Calculated properties

PBEsol + dilute-defect thermodynamics run on Al5W in P6322, 0.2 at.% excess W (remark: the same calculation in r2SCAN missed its lab check on diffusion in compounds; a lower path may exist) finished: total effective activation energy Q for diffusion perpendicular to the c axis by the W antisite/vacancy defect pair at 300 °C, sum of formation and migration terms = 2.82 eV, effective E_a of diffusion by the divacancy mechanism at 300 °C, basal plane, sum of formation and migration energies = 7.89 eV